Calculations on a (0 1 0)-oriented surface of NiRu<sub>4</sub> (space group Immm) (7.4 Å thick film) with r2SCAN yield a work function of 5.00 eV.

Calculations on SrNiCu2 (space group R3m) with rVV10 (remark: doubtful: it includes the strain energy of another functional's geometry) yield an enthalpy of formation of -0.09 eV atom⁻¹.

Calculations on Ir<sub>2</sub>PdY<sub>4</sub> (space group R-3m) with r²SCAN+D3(BJ)-ATM yield a calculated energy band gap of 0.00 eV.

Calculations on Al<sub>4</sub>Co<sub>2</sub>NbRu<sub>3</sub> (space group P4mm) with HISS yield a calculated energy band gap of 0.00 eV.

Calculations on a (0001)-oriented surface of MnNi<sub>3</sub> (space group P6<sub>3</sub>/mmc) (4.0 Å thick film) with HSE06 (remark: doubtful: it includes the strain energy of another functional's geometry) yield a surface energy σ of 1.58 J/m^2.

With HSE06, we obtain for the neutral Ru vacancy (VRu) (next to 2 Co, 4 Ge, 4 Ru and 4 Si) in Co<sub>3</sub>Ge<sub>2</sub>Ru<sub>3</sub>Si<sub>4</sub> (space group Amm2) (periodic cell with 36 atoms) a density of electronic states g(E) within roughly 0.4 eV on either side of the Fermi level of 0.218 states/eV per atom, a near-E<sub>F</sub> spin polarization of 26.75 %, a total spin magnetic moment of the cell of 9.553 μ_B and a largest on-site spin moment of 1.427 μ_B.

With HSE06+D3(BJ), we obtain for a sheet of Ag2RhBr6 (space group P-31m) (2 layers) a density of electronic states g(E) within roughly 0.2 eV on either side of the Fermi level of 0.935 states/eV per atom.

With SevenNet-0+D3(BJ) (machine-learned potential), we obtain for H<sub>2</sub>ILa (space group R-3m) a mean atomic volume of 20.7 A^3/atom.